First-principles data

gallium(III) nitride, Ge_Ga-Mn_Ga pair, charge 0, spin 5/2, about C1 symmetry, nucleus: Ga with 4 N at 1.89 to 2.01 Å, 3.18 Å from the atom with the most spin by HSE06 -> e²qQ/h for ⁶⁹Ga 19.2 MHz, η_EFG 0.87, atomic spin population (Voronoi partitioning) 0.010 electrons, s-projected spin magnetization within the atom's PAW sphere 0.002 electrons, PAW-sphere p spin population of the atom 0.003 electrons, d contribution to the site's PAW-sphere spin magnetisation 0.003 electrons
β-gallia [#12], Zr_Ga-O_i pair, charge 0, spin 1/2, on the Ga site with 6 O at a mean 2.00 Å, about C1 symmetry, nucleus: Ga with 5 O at 1.86 to 2.00 Å, 2.0 Å from the atom with the most spin by r²SCAN on HSE06 geometries (remark: this charge is never the stable one) -> e²qQ/h for ⁶⁹Ga 21.1 MHz, atomic spin population (Voronoi partitioning) -0.009 electrons
hafnium zirconate [#7], Ga_Hf-W_Hf pair, polar orthorhombic phase, Hf and Zr in alternate (001) planes, charge -1, spin 1, about C1 symmetry, nucleus: Ga with 5 O at 1.94 to 2.09 Å, part of the defect, 3.65 Å from the atom with the most spin by r²SCAN on HSE06 geometries -> e²qQ/h for ⁶⁹Ga 8.84 MHz, atomic spin population (Voronoi partitioning) 0.007 electrons
α-aluminium oxide, Ga_Al-Y_Al pair, charge -1, spin 1/2, about C1 symmetry, nucleus: Ga with 4 O at 1.88 to 2.23 Å, part of the defect and with the most spin by DD-PBE0 on HSE06 geometries (remark: this charge is never the stable one; the sign means little, as η is near 1) -> e²qQ/h for ⁶⁹Ga 30.0 MHz